r2SCAN meta-GGA predicts that Ni at the coherent Rh(111)/Ru(0001) interface (Γ = 1/0.75 atoms/nm², 1:1 interface supercell, twisted by 0°, Ru lattice strained -0.6% and -0.6%) (remark: not checked against measurements; an idealized interface, with no sites tried inside the Ru) has a segregation energy at the most stable site, relative to a substitutional site in bulk Rh (negative = favorable segregation) of -0.01 eV.
PBEsol on rescaled r²SCAN geometries predicts that He at an interstitial site in hafnium nitride (HfN) (Fm-3m, #225) (ground-state configuration, 4 N and 4 Hf around He, gaseous He as reservoir) (remark: not checked against measurements) has a dissolution energy neglecting zero-point vibrations of 4.29 eV and a zero-point-corrected dissolution energy (zero-point term from r²SCAN) of 4.43 eV.
ωB97X-D3(BJ) predicts that the saddle point for the gas-phase MoOCl2I2 + HI → MoOClI3 + HCl protonolysis reaction (singlet pathway) has a bond-forming H···Cl distance of 1.87 angstrom and a H–Cl Mayer bond order (forming bond) of 0.20.
r2SCAN meta-GGA gives an O atom (bonded to 2 In and 1 Ga at 1.78 to 2.18 Å) in amorphous In-Ga-Zn oxide (In:Ga:Zn = 2:3:1) (defect-free, quenched sample 5) (remark: such values missed their lab check; a learned potential made the glass) a ¹⁷O QCC (C_Q) of 5.26 MHz and an asymmetry parameter η of the electric field gradient tensor of 0.39.
DFT (PBEsol) predicts that antipolar orthorhombic (Pbca) ZrO2 doped with 6.25 cat.% Ag, charge-compensated by oxygen vacancies on 4.69% of the O sites (zero stress, one Zr30Ag2O61 special quasirandom structure (SQS)) (remark: not checked against measurements) has a minimum pseudocubic lattice parameter of 5.013 angstrom, a middle pseudocubic lattice parameter of 5.118 angstrom and a length of the longest pseudocubic cell edge of 5.244 angstrom.
transition-state theory with Eckart tunneling on r²SCAN-D4//ωB97X-D3(BJ) predicts that the gas-phase abstraction Cu(P(CH3)3)(acac) + O → Cu(CH3C(O)CHC(CH2)O)(P(CH3)3) + OH (acac: acetylacetonate) (remark: not checked against measurements; overstated, as the saddle lies below the reactants; the pair may be trapped as a complex) has a log₁₀ of the second-order rate constant (cm³ molecule⁻¹ s⁻¹) in the infinite-pressure limit at 100 °C of -9.2, a log₁₀ of the second-order rate constant (cm³ molecule⁻¹ s⁻¹) in the infinite-pressure limit at 200 °C of -9.2, a log₁₀ of the second-order rate constant (cm³ molecule⁻¹ s⁻¹) in the infinite-pressure limit at 300 °C of -9.2 and a log₁₀ of the second-order rate constant (cm³ molecule⁻¹ s⁻¹) in the infinite-pressure limit at 400 °C of -9.1.
PW6B95-D3(BJ)//ωB97X-D3(BJ) predicts that the product complex of the gas-phase ligand exchange NbH3Cl2 + AlH3 → NbH4Cl + AlH2Cl (singlet) (remark: not checked against measurements) has a 298 K enthalpy referenced to the isolated reactants of -143.8 kJ/mol.
optB88-vdW//rev-vdW-DF2 gives atomic C adsorbed on Si-terminated TaSi2(10-12) precovered with 5.9 O per nm² (1.53 nm² cell) (remark: the same calculation in rev-vdW-DF2 missed its lab check on clean surfaces; the surface itself rearranges) a formation energy referenced to gas-phase CH4 and H2 of 1.44 eV and a change in adsorption energy relative to the clean surface (positive = weaker binding) of -0.36 eV.
HSE06+D3(BJ)//r²SCAN+rVV10 predicts that Mg_4/Ge(100)-p(2×2), clean, asymmetric dimers (unreacted with the surface) (remark: the same calculation in r2SCAN+rVV10 missed its lab check; an atom lies within the surface; may include a change of the surface itself; the flat form isn't level) has an energy difference between heaped or upright and flat-lying structures (former minus latter) of 0.82 eV.
r²SCAN+rVV10 gives a Ge dangling bond backed by two Si and one Ge near the interface of SiO2 on relaxed Si0.5Ge0.5(001) (0.5 Å into the Si0.5Ge0.5 from interface 2, total charge 0, reaction: Ge-H + HCl → Ge-Cl + H2) (remark: one path at one site in one model; the start differs between HSE06 and r2SCAN; not checked against measurements) an energy of the initial state with respect to a lone neutral passivated site and a free HCl molecule of 0.67 eV.
HISS gives interstitial H near the interface of nitrided SiO2 on Si0.75Ge0.25(110) strained to Si (9.5 Å deep in Si0.75Ge0.25 from interface 1, bonded to 2 Si in the +1 charge state and to 1 Si in the -1 state) (remark: one site in one model; the same calculation in HSE06 missed its lab check) a (+1/-1) charge transition level above the VBM of Si0.75Ge0.25 of 0.76 eV.
HSE06 on r²SCAN geometries predicts that a Zn atom (neighbours O at 1.95, 2.05, 2.12 and 2.42 Å; H at 1.74 Å; nearest metal Ga at 2.96 Å; 1.74 Å from the defect) at an O vacancy with one H 2.3 Å away (charge -1; as H on metal; the missing O was bonded to 2 Ga and 1 Zn; the metals nearest to the vacant site are Ga at 1.6 Å, Ga at 1.8 Å, Zn at 2.5 Å, Zn at 2.9 Å and Zn at 3.3 Å) in Ga-Zn-O in the amorphous phase (Ga:Zn at. ratio 1:5) (remark: such values missed their lab check; a learned potential made the glass; metals trap two of the electrons, and in HSE06 such forms are almost never as stable as charge +1) has a ⁶⁷Zn C_Q of 39.5 MHz and an asymmetry parameter η of the electric field gradient tensor of 0.32.
PBE0-D4//rev-vdW-DF2 gives the sublimation Pb2(hmds)2(OiPr)2(s) → Pb2(hmds)2(OiPr)2(g) (molecular crystal in the P-1 structure, primitive cell of 1 formula unit) (remark: the same calculation in rev-vdW-DF2 missed its lab check on differences between like compounds) a sublimation energy at 0 K without ZPE of 138.6 kJ/mol, a ΔH_sub(298 K) of 136.2 kJ/mol and a D4 dispersion contribution to the static sublimation energy of 160.5 kJ/mol.
r²SCAN+rVV10 with HSE06 band edges gives Pt at an interstitial site in trigonal tellurium (P3_121, #152) (best-case growth conditions for incorporation, μ_Pt = -1.28 eV with the elemental standard state as zero) (remark: an unsure finite-size correction; a lower state may be missing; not checked against measurements) a formation energy in the 0 charge state with the Fermi level at the valence band maximum of 1.85 eV and a defect formation energy at mid-gap of 1.85 eV.
r²SCAN+rVV10 predicts that Mg-Sn codoped zincblende AlN with 16.7% and 16.7% of the cations replaced, respectively (zero stress, one Al32Mg8Sn8N48 special quasirandom structure (SQS)) has an effective coordination of N atoms of 3.8 and an average bond length of N of 1.940 angstrom.
r²SCAN ΔSCF on r²SCAN+rVV10 geometries gives an O atom (in OH; bonded to H, and to Pd of the surface; accepting an H bond from O) of reacted H2O2 (split into 2 × OH (on Pd)) on bare (111)-oriented palladium surface (surface concentration Γ = 0.95 nm⁻²) (remark: other products may be lower) an O 1s BE (vs. EF, one-point calibration to experiment) of 529.48 eV.
r²SCAN+rVV10 gives TaF5 adsorbed on Cl-terminated Si(100)-(2×1) with one Cl per dimer atom (adsorbed as the whole molecule, 0.85 per square nanometre) (remark: at best metastable, as a reacted form is lower in r2SCAN+rVV10) an E_def,surf of 0.19 eV, an adsorbate deformation energy of 0.20 eV, an adsorbate-surface interaction energy E_int at the adsorbed geometry of -0.73 eV, an Ec^nl contribution to E_ads of -0.28 eV, a ΔZPE_ads of 0.02 eV and a harmonic wavenumber of the highest-frequency adsorbate mode of 728 cm⁻¹.
optB88-vdW//rev-vdW-DF2 predicts that the reaction ZrF4(g) + 4 SiH2I2(g) → ZrSi2(s) + 2 SiF2(g) + 4 H2(g) + 8 I(g) (remark: this method missed its lab check, putting depositions too far uphill) has an electronic contribution to the reaction energy of 16.28 eV, a reaction free energy ΔG(T = 200 °C, pi = 1 bar for each gas) of 11.68 eV, a reaction free energy ΔG(T = 300 °C, pi = 1 bar for each gas) of 10.75 eV and a reaction free energy ΔG(T = 400 °C, pi = 1 bar for each gas) of 9.81 eV.
B2GP-PLYP-D3(BJ)//ωB97X-D3(BJ) gives the gas-phase dissociative electron attachment e⁻ + ScCl3(OMe2) → ScCl2(OMe2)⁻ (as loosely held pieces) + Cl (remark: not checked against measurements) a 0 K thermochemical limit for the reaction of 5.12 eV.
rev-vdW-DF2 predicts that the surface reaction AlH(CH3)2* → Al(CH3)2* + H* on NiAl (110), Al/Ni-terminated, carrying 3.0 EtCp per nm² beforehand (cell cross-section 1.64 nm^2) (remark: this method missed its lab check on clean surfaces' barriers; the layer rearranges into a higher form than its reference, and a lower one may exist; the clean surface's cell may differ in width) has a transition-state energy relative to that on the clean surface, both referenced to the gas phase of 0.63 eV.
r²SCAN+rVV10 predicts that non-polar orthorhombic (Pbcn) ZrO2 with N on 3.12% of the anion sites and Cl on 3.12% of the anion sites (Zr32O60N2Cl2 supercell, zero stress) has an effective coordination of Zr atoms of 5.6, an average bond length of Zr of 2.099 angstrom, an effective coordination of O atoms of 2.8, an average bond length of O of 2.097 angstrom, an effective coordination of N atoms of 3.9 and an average bond length of N of 2.154 angstrom.
LAK with a full core hole on r²SCAN geometries predicts that an O atom (neighbours Ga at 1.77 Å (which has 3 O), Zn at 1.98 Å (4 O), In at 2.10 Å (5 O); 3.03 Å from the defect) at an O vacancy (charge 0; the missing O was bonded to 1 In and 2 Ga; nearest metals Ga at 1.6 Å, In at 1.9 Å, Ga at 2.4 Å, Zn at 2.8 Å and In at 3.6 Å) in amorphous In-Ga-Zn oxide (In:Ga:Zn = 1:2:1) (1 eV broadening, energy scale calibrated to ZnO's measured peak) (remark: such values missed their lab check; a learned potential made the glass) has an O K-edge absorption onset at a cross section of 0.25 Mb of 531.47 eV, a center of gravity of the O K-edge absorption from 528 to 548 eV of 538.61 eV, a position of the 1st of 3 absorption peaks at the O K edge of 532.7 eV, an absorption peak position E_peak at the O K edge (peak 2 of 3) of 537.4 eV and an O K-edge XANES peak position (peak 3 of 3) of 540.3 eV.
PBEsol on r²SCAN+rVV10 geometries predicts that (Y, Al) co-substituted perovskite BaTiO3 (4 Y on Ba sites and 4 Al on Ti sites per 8 formula units) (single stress-free SQS cell, P1, axes apc ≤ bpc ≤ cpc) (remark: not checked against measurements) has an avg. Ba Born effective charge (BEC, aa component) of 2.87 e, an avg. Ba Born effective charge (BEC, bb component) of 2.82 e, a mean barium Born dynamical charge along c of 2.96 e, an avg. Y Born effective charge (BEC, aa component) of 4.10 e, an avg. Y Born effective charge (BEC, bb component) of 4.08 e and a mean yttrium Born dynamical charge along c of 3.73 e.
r²SCAN+rVV10 gives the band of the O-H stretch of hydrogen-bonded OH bonded to Si (the higher in wavenumber of 2 such; one mode per cell) at the reacting site after the step O-Hf(C5H5)(NMe2)2* → O-HfH(C5H5)(NMe2)* + MeN=CH2 (earlier: HfCp(NMe2)3 binds at O-H and loses NMe2 as HNMe2) on α-cristobalite SiO2(101) with a single-silanol density of 4.9 nm⁻² (supercell cross-section 1.6 nm²) (remark: the product may have lower forms) a mean length of the bonds involved in the stretch of 0.974 angstrom, a k∥ (Cartesian, interatomic, along the bond) of 43.2 eV/Å² and a hydrogen-bond length from H to H of 1.75 Å.